GdRh4B4 (space group No. 137) was studied in r2SCAN meta-GGA, where its shear modulus equals 102 GPa, its Young's modulus equals 268 GPa, its Poisson ratio equals 0.32, its density equals 9.66 g/cm³, its hydrostatic bulk modulus equals 241 GPa and its universal anisotropy index equals 0.43.
aluminum sulfide (Al2S3) (space group No. 167) was studied in r2SCAN meta-GGA, where its shear modulus equals 59.7 GPa, its Young's modulus equals 151 GPa, its Poisson ratio equals 0.26, its density equals 2.89 g/cm³, its hydrostatic bulk modulus equals 106 GPa and its universal anisotropy index equals 0.06. Experiment gives it a density of 2.36 g/cm³ (γ).
Ho2Mo2C3 (space group No. 12) was studied in r2SCAN meta-GGA, where its shear modulus equals 109 GPa, its Young's modulus equals 270 GPa, its Poisson ratio equals 0.23, its density equals 9.07 g/cm³, its hydrostatic bulk modulus equals 166 GPa and its universal anisotropy index equals 0.31.
Within r2SCAN meta-GGA, AgAl11O17 (space group No. 40) is found to have a shear modulus of 66.4 GPa, a Young's modulus of 175 GPa, a Poisson ratio of 0.32, a density of 3.67 g/cm³, a hydrostatic bulk modulus of 161 GPa and a universal anisotropy index of 2.4.
Zr2Pd3Ag (space group No. 99) was studied in r2SCAN meta-GGA, where its shear modulus equals 57.5 GPa, its Young's modulus equals 153 GPa, its Poisson ratio equals 0.33, its density equals 9.60 g/cm³, its hydrostatic bulk modulus equals 152 GPa and its universal anisotropy index equals 0.81.
ScMg2Zn6 (space group No. 191) was studied in r2SCAN meta-GGA, where its shear modulus equals 37.0 GPa, its Young's modulus equals 94.6 GPa, its Poisson ratio equals 0.28, its density equals 5.37 g/cm³, its hydrostatic bulk modulus equals 69.2 GPa and its universal anisotropy index equals 0.48.
Ba2BiZnO6 (space group No. 225) was studied in r2SCAN meta-GGA, where its shear modulus equals 42.3 GPa, its Young's modulus equals 112 GPa, its Poisson ratio equals 0.33, its density equals 7.48 g/cm³, its hydrostatic bulk modulus equals 109 GPa and its universal anisotropy index equals 0.84.
Sr2CuCrO3S (space group No. 129) was studied in r2SCAN meta-GGA, where its shear modulus equals 62.5 GPa, its Young's modulus equals 156 GPa, its Poisson ratio equals 0.25, its density equals 5.27 g/cm³, its hydrostatic bulk modulus equals 101 GPa and its universal anisotropy index equals 0.26.
NbWMo4 (space group No. 12) was studied in r2SCAN meta-GGA, where its shear modulus equals 120 GPa, its Young's modulus equals 312 GPa, its Poisson ratio equals 0.30, its density equals 11.4 g/cm³, its hydrostatic bulk modulus equals 263 GPa and its universal anisotropy index equals 0.25.
Within r²SCAN+U, Sr3Cr2O8 (space group No. 5) is found to have a shear modulus of 37.7 GPa, a Young's modulus of 99.2 GPa, a Poisson ratio of 0.31, a density of 4.57 g/cm³, a hydrostatic bulk modulus of 86.2 GPa and a universal anisotropy index of 0.37.
Within r2SCAN meta-GGA, ordered Ba0.5Sr0.5InGe (space group No. 164) is found to have a shear modulus of 30.1 GPa, a Young's modulus of 72.5 GPa, a Poisson ratio of 0.21, a density of 5.50 g/cm³, a hydrostatic bulk modulus of 39.8 GPa and a universal anisotropy index of 0.57.
Ag3MnF7 (space group No. 8) was studied in r²SCAN+U, where its shear modulus equals 13.3 GPa, its Young's modulus equals 37.1 GPa, its Poisson ratio equals 0.39, its density equals 5.58 g/cm³, its hydrostatic bulk modulus equals 55.2 GPa and its universal anisotropy index equals 0.82.